{"formula": "AgCu5Zn4 (110)", "sg": "#123", "case": "8.3 Å film", "xc": "HSE06", "computed energy band gap [eV]": 0.00}